DFT results

According to r²SCAN, Mg-substituted InAlP2 (P-4m2, 6.25% of Al atoms replaced, dopant density 6.8×10²⁰ cm⁻³) (periodically doped ordered alloy, neutral impurities, r2SCAN cell parameters from before doping, excluding SOC) (remark: the same calculation in HSE06 missed its lab check) has a calculated change in the band gap (undoped host with as many holes in jellium) of 0.028 eV, an optical effective mass (undoped host with as many holes in jellium) of 0.666 m_e and a unscreened plasma energy (undoped host with as many holes in jellium) of 1.19 eV.
At the TASK on r²SCAN geometries level, AlSb (F-43m) at a substitutional Si doping level of 5.4×10²⁰ cm⁻³ (Sb-site dopant fraction x = 3.12%) (neutral dopants in a periodic supercell, lattice constants fixed at the undoped r2SCAN+rVV10 values, without SOC) (remark: the same calculation in HSE06 missed its lab check) shows a calculated change in the band gap (undoped host with as many holes in jellium) of 0.019 eV, an optical effective mass (undoped host with as many holes in jellium) of 0.410 m_e and a unscreened plasma energy (undoped host with as many holes in jellium) of 1.34 eV.
At the TASK on r²SCAN geometries level, cubic BN (F-43m) with Si on 3.12% of the B sites (2.7×10²¹ cm⁻³) (periodic array of neutral dopants, at the undoped r2SCAN lattice, no spin-orbit coupling) (remark: the same calculation in HSE06 missed its lab check) shows a calculated change in the band gap (undoped host with as many electrons in jellium) of -0.060 eV, an optical effective mass (undoped host with as many electrons in jellium) of 0.418 m_e and a unscreened plasma energy (undoped host with as many electrons in jellium) of 2.96 eV.
At the r²SCAN level, Br_Se-doped wurtzite CdSe (P63mc, 6.25% of Se sites, 1.1×10²¹ cm⁻³) (neutral dopants in a periodic supercell, lattice constants fixed at the undoped r2SCAN+rVV10 values, without SOC) (remark: the same calculation in HSE06 missed its lab check) shows a calculated change in the band gap (undoped host with as many electrons in jellium) of -0.033 eV, a rise of the absorption edge (undoped host with as many electrons in jellium) of 1.533 eV, an optical effective mass (undoped host with as many electrons in jellium) of 0.469 m_e and a unscreened plasma energy (undoped host with as many electrons in jellium) of 1.80 eV.
According to TASK on r²SCAN geometries, Tl-substituted Si3Ge (P-4m2, 2.08% of Si atoms replaced, dopant density 7.5×10²⁰ cm⁻³) (ordered (non-random) alloy, ordered array of neutral dopants, site adjacent to 2 Si and 2 Ge atoms, undoped-host r2SCAN cell, site point group C2v, SOC off) (remark: the same calculation in HSE06 missed its lab check; another form is close in energy, and other methods may prefer it) has a calculated change in the band gap (undoped host with as many holes in jellium) of 0.017 eV, an optical effective mass (undoped host with as many holes in jellium) of 0.316 m_e and a unscreened plasma energy (undoped host with as many holes in jellium) of 1.81 eV.
According to TASK on r²SCAN+rVV10 geometries, 2H-MoS2 (P63/mmc) with As on 1.56% of the S sites (5.8×10²⁰ cm⁻³) (bulk layered crystal, periodic array of neutral dopants, at the undoped r2SCAN+rVV10 lattice, no spin-orbit coupling) (remark: the same calculation in HSE06 missed its lab check; the band edge that is followed isn't the host's outermost in this method) has a calculated change in the band gap (undoped host with as many holes in jellium) of 0.005 eV.
According to r²SCAN, CdTe (F-43m) at a substitutional Na doping level of 4.5×10²⁰ cm⁻³ (Cd-site dopant fraction x = 3.12%) (neutral dopants in a periodic supercell, lattice constants fixed at the undoped r2SCAN+rVV10 values, without SOC) (remark: the same calculation in HSE06 missed its lab check) has a calculated change in the band gap (undoped host with as many holes in jellium) of 0.014 eV, a rise of the absorption edge (undoped host with as many holes in jellium) of 0.261 eV, an optical effective mass (undoped host with as many holes in jellium) of 0.617 m_e and a unscreened plasma energy (undoped host with as many holes in jellium) of 1.00 eV.
According to HSE06 on r²SCAN geometries, diamond (Fd-3m) with As on 0.781% of the C sites (1.4×10²¹ cm⁻³) (periodic array of neutral dopants, at the undoped r2SCAN lattice, no spin-orbit coupling) (remark: this method missed its lab check) has a calculated change in the band gap (undoped host with as many electrons in jellium) of -0.038 eV, an optical effective mass (undoped host with as many electrons in jellium) of 0.399 m_e and a unscreened plasma energy (undoped host with as many electrons in jellium) of 2.19 eV.
According to LAK on r²SCAN geometries, ZnTe:Na (F-43m, [Na] = 1.1×10²¹ cm⁻³, 6.25% of the Zn sublattice) (neutral dopants in a periodic supercell, lattice constants fixed at the undoped r2SCAN+rVV10 values, without SOC) (remark: the same calculation in HSE06 missed its lab check) has a calculated change in the band gap (undoped host with as many holes in jellium) of 0.005 eV, a rise of the absorption edge (undoped host with as many holes in jellium) of 0.458 eV, an optical effective mass (undoped host with as many holes in jellium) of 0.552 m_e and a unscreened plasma energy (undoped host with as many holes in jellium) of 1.67 eV.